Simulation summary

At the r²SCAN level, tetragonal GaAgS2 shows an average linear coefficient of thermal expansion (CTE) at 1000 K of 8.3 ×10⁻⁶ K⁻¹ and an average linear coefficient of thermal expansion (CTE) at 1300 K of 8.3 ×10⁻⁶ K⁻¹.

According to r²SCAN, ZnMoN2 [P63/mmc] has a strongest infrared line wavenumber of 528 cm-1, a band strength A of the most intense IR absorption of 1098 km/mol, a sum of IR intensities of 2262 km/mol and a maximum polar LO phonon wavenumber of 721 cm-1.

According to r²SCAN, GaMg2PN4 [Pmn21, #31] has a static dielectric constant κ of 8.7.

According to r²SCAN+SOC, Bi2Sr2O2Te3 [C2/m, #12] (remark: The undoped crystal's own electrons and holes change the coefficient by 10 μV/K or more up to 10¹⁹ per cm³ at 900 K, and the second set's often at heavier doping and lower temperature too. Those values hang on the gap, and on giving electrons and holes the same relaxation time. r2SCAN usually makes a gap too narrow. HSE06 gives these bands a gap of 0.84 eV) has an undoped thermopower S at 600 K with relaxation time inversely proportional to the DOS of 545 uV/K and an undoped thermopower S at 900 K with relaxation time inversely proportional to the DOS of 373 uV/K.

According to r²SCAN, Ti2MgO5 [Cmc21, #36] (temp. 300 K) has a lattice thermal conductivity of 6.3 W/(m K), a phonon thermal conductivity of the isotopically pure crystal of 6.3 W/(m K), a polycrystalline lattice thermal conductivity (100 nm grain size) of 4.2 W/(m K), a lattice thermal diffusivity α_L of 2.3 mm²/s, a constant-volume volumetric heat capacity ρc_v of 2.68 MJ/(m³ K) and a heat-capacity-weighted anharmonic linewidth (% of frequency) of 3.6.

According to r²SCAN, Cr2CoSe3S [Cm, #8] (remark: without LO-TO splitting) has a maximum zone-center phonon frequency (no LO-TO splitting) of 339 cm-1.

According to r²SCAN, BaY2O4 [Cmcm] has an avg. on-site spring constant k of Ba of 123 N/m, an avg. on-site spring constant k of Y of 226 N/m and an avg. on-site spring constant k of O of 130 N/m.

According to r²SCAN+SOC, valence-band holes in ScCuBaSe3 [Cmcm, #63] (remark: The undoped crystal's own electrons and holes change the coefficient by 10 μV/K or more up to 10¹⁸ per cm³ at 900 K, and the second set's often at heavier doping and lower temperature too. Those values hang on the gap, and on giving electrons and holes the same relaxation time. r2SCAN usually makes a gap too narrow. HSE06 gives these bands a gap of 1.37 eV) has a maximum S²σ/τ at 300 K of 5.0 ×10¹⁰ W/(m K² s), a maximum S²σ/τ at 600 K of 15 ×10¹⁰ W/(m K² s) and a maximum S²σ/τ at 900 K of 25 ×10¹⁰ W/(m K² s).

According to r²SCAN+rVV10, WTeSe [P-6m2, #187] (remark: without LO-TO splitting) has a maximum zone-center phonon frequency (no LO-TO splitting) of 297 cm-1.

According to r²SCAN, Ni2HfSi2 [I4/mmm, #139] has a thermal pressure coefficient along the a axis at 300 K of 5.3 MPa/K, a thermal pressure coefficient along the b axis at 300 K of 5.3 MPa/K and a compressive thermal stress along c per unit temperature rise in a fixed cell at 300 K of 4.2 MPa/K.

According to r²SCAN+rVV10 and r²SCAN, GeTe2 [I-42d] has a dominant Raman mode frequency of 125 cm-1, a percentage of the total Raman spectral area in the strongest line of 77, a scattering efficiency of the most intense Raman band of 77000 ×10⁻⁹ per cm per sr, a Raman efficiency (total) of 100000 ×10⁻⁹ per cm per sr and a ⟨ε_∞⟩ of 10.90.

At the HSE06+SOC level, electrons in Ca2Bi2O2S3 [C2/m] shows a Seebeck coefficient (1e+18 cm⁻³ doping, 900 K) of -695 uV/K, a Seebeck coefficient (1e+19 cm⁻³ doping, 900 K) of -497 uV/K, a Seebeck coefficient (1e+20 cm⁻³ doping, 900 K) of -298 uV/K and a Seebeck coefficient (1e+21 cm⁻³ doping, 900 K) of -100 uV/K.

At the HSE06+SOC level, electrons in the conduction band of ZnTe shows a peak relaxation-time-normalized power factor at 300 K with S at least 100 μV K⁻¹ in absolute value of 1.4 ×10¹⁰ W/(m K² s).

According to HSE06+SOC, electrons in the conduction band of LaCN2F [Cmcm, #63] has a Seebeck coefficient (1e+18 cm⁻³ doping, 600 K) of -549 uV/K, a Seebeck coefficient (1e+19 cm⁻³ doping, 600 K) of -352 uV/K, a Seebeck coefficient (1e+20 cm⁻³ doping, 600 K) of -169 uV/K and a Seebeck coefficient (1e+21 cm⁻³ doping, 600 K) of -47 uV/K.

According to r²SCAN, Cu2Sb-type MnAlGe [P4/nmm] (at 300 K) has a 50% thermal conductivity accumulation frequency of 81 cm-1 and a 90% thermal conductivity accumulation frequency of 209 cm-1.

At the r²SCAN+U level, V2SrO5 [Pmmn, #59] (temp. 600 K) shows a lattice thermal conductivity along the a axis within a single 100 nm grain of 4.1 W/(m K), a lattice thermal conductivity along the b axis within a single 100 nm grain of 3.1 W/(m K) and a phonon thermal conductivity in the c direction inside one 100 nm grain of 2.0 W/(m K).